DFT results

Within hybrid DFT (HSE06), a S-on-As substitution in zincblende aluminium arsenide (charge +1) is found to have a S–Al interatomic distance (4 closest Al neighbours) of 2.47 Å and a k_stretch(S–Al) for the 4 nearest Al atoms of 2.1 eV/Å².
A S-on-O substitution in alpha-aluminium oxide (R-3c) (neutral) was studied in hybrid DFT (HSE06), where its S–Al interatomic distance (2 closest Al neighbours) equals 2.09 Å, its k_stretch(S–Al) for the 2 nearest Al atoms equals 16.3 eV/Å², its 3rd to 4th shortest S–Al interatomic distance equals 2.17 Å and its spring constant for stretching between sulfur and the 3rd to 4th closest aluminum atoms equals 10.7 eV/Å².